[PET-OMat-S+D3(BJ) (machine-learned potential)] CuAl2Se3I (Cm), (010) surface, 3.9 Å film: surface energy = 0.5 J/m2
[r2SCAN+SOC] (0 1 0)-oriented monoclinic MoNb2HfC4 surface (No. 12), 4.7-Å-thick slab (remark: doubtful: it includes the strain energy of another functional's geometry): surface energy = 3.2 J/m2
[PBEsol] Ag3Cu (P4/nmm), (100) surface, 8.5 Å film: surface energy = 1.3 J/m2
[HSEsol] (10-10)-oriented trigonal Cr4Mo3V2 surface (No. 164), 7.3-Å-thick slab (remark: doubtful: it includes the strain energy of another functional's geometry): surface energy = 3.8 J/m2
[r2SCAN] Co2Ni (I4/mmm), (110) surface, 6.9 Å film (remark: doubtful: it includes the strain energy of another functional's geometry): surface energy = 2.5 J/m2
[r2SCAN+SOC] (11-20)-oriented rhombohedral InCdSbS surface (No. 160), 6.6-Å-thick slab (remark: doubtful: it includes the strain energy of another functional's geometry): surface energy = 0.4 J/m2
[HSEsol] (11-20)-oriented hexagonal RhLaGe surface (No. 194), 8.5-Å-thick slab (remark: doubtful: it includes the strain energy of another functional's geometry): surface energy = 1.3 J/m2
[HSE06] (0 1 0)-oriented orthorhombic Al4GaAsSb4 surface (No. 44), 10.7-Å-thick slab: surface energy = 0.7 J/m2
[HSEsol] (1 1 0)-oriented tetragonal Ga4Rh5Fe surface (No. 123), 6.3-Å-thick slab (remark: doubtful: it includes the strain energy of another functional's geometry): surface energy = 1.9 J/m2
[HSEsol] (1 0 0)-oriented monoclinic Mo2Nb6Ta surface (No. 12), 4.9-Å-thick slab (remark: doubtful: it includes the strain energy of another functional's geometry): surface energy = 3.1 J/m2
[PBEsol] Sc3Pd2Cu (P-3m1), (10-10) surface, 4.0 Å film: surface energy = 1.5 J/m2
[HSE06] (0 1 0)-oriented monoclinic Ca2Sr3Ba4 surface (No. 12), 6.7-Å-thick slab (remark: doubtful: it includes the strain energy of another functional's geometry): surface energy = 0.3 J/m2
[HSE06] (11-20)-oriented rhombohedral NiCoRu2 surface (No. 166), 3.9-Å-thick slab (remark: doubtful: it includes the strain energy of another functional's geometry): surface energy = 2.2 J/m2
[r2SCAN] (11-20)-oriented trigonal AlGeO3 surface (No. 162), 4.8-Å-thick slab: surface energy = 1.6 J/m2
[LDA] RbLiPbCl6 (P312), (11-20) surface, 9.9 Å film (remark: doubtful: it includes the strain energy of another functional's geometry): surface energy = 0.4 J/m2
[optB88-vdW] (1 0 0)-oriented tetragonal Sc5CN4 surface (No. 87), 10.7-Å-thick slab (remark: doubtful: it includes the strain energy of another functional's geometry): surface energy = 2.0 J/m2